Simulation summary

formula  case  method  remark  harmonic frequency [cm⁻¹]
α-cristobalite SiO₂(101) with a single-silanol density of 4.9 nm⁻²  band of the Si-O stretch of OH bonded to Si (mixed with the motion of the slab's own bonds; bend of OH bonded to Si; the higher in wavenumber of 2 such; one mode per cell) at the reacting site before the step B-O-H* + Hf(NMe2)4 → B-O-Hf(NMe2)3* + HNMe2 (earlier: BCl3 binds at O-H and loses Cl as HCl, then H2O replaces the grafted group's Cl with OH, releasing HCl (twice)), slab model with a cell area of 1.6 nm²  DFT (PBEsol)  such values missed their lab check in r2SCAN+rVV10  1002